{"formula": "gamma-Zn₃(PO₄)₂", "case": "temperature: 200", "xc": "Boltzmann equation in r2SCAN", "directionally averaged lattice thermal conductivity κL at 200 K from the r2SCAN phonon BTE [W/(m·K)]": 1.85, "lattice contribution to the thermal conductivity along the least conducting axis at 200 K, calculated by solving the BTE with the r²SCAN functional [W/(m·K)]": 1.24, "max/min LTC anisotropy at 200 K (DFT-r2SCAN + BTE)": 1.92, "average phonon linewidth-to-frequency ratio at 200 K from the Boltzmann transport equation with r2SCAN [%]": 3.29, "r2SCAN BTE coherent share of κ_lat at 200 K [%]": 17.87}